DFT results

Calculations on migration of the Ge_Si–V_Si pair in Si-I (path: the lowest for long-range travel, charge 0) with r2SCAN meta-GGA yield a diffusion barrier of 0.53 eV.

With rev-vdW-DF2, we obtain for hydrogen transfer from adsorbed CHNH2 to the Si-terminated TiSi(210) surface (b < c < a setting) to form adsorbed CNH2 (remark: not checked against measurements) a surface reaction energy ΔE, each adsorbate in its own cell of 0.39 eV.